scalar-relativistic r2SCAN predicts that an isolated pair of neutral Ga and Hf atoms (lowest electronic state found, spin-unrestricted) has an expectation value of S² (0.8 Å apart) of 3.76, an expectation value of S² (0.9 Å apart) of 3.77, an expectation value of S² (1 Å apart) of 0.76, an expectation value of S² (1.1 Å apart) of 0.76, an expectation value of S² (1.2 Å apart) of 0.77 and an expectation value of S² (1.3 Å apart) of 0.77.